## Li4Fe3Sb(PO4)4 (P1)
r2SCAN+U results
magnetic polarization J: 0.11 T

## trigonal FeIO$_6$Rb (P312)
DFT-r2SCAN results
magnetic polarization J: 0.17 T